We ran PET-MAD-S 1.6 (machine-learned potential) on Rb incorporated on the Cs sublattice (Rb_Cs) in Cs2InF5 [P4/mmm, tetragonal] (1 in 8) and found that its ΔE_sub is 0.17 eV.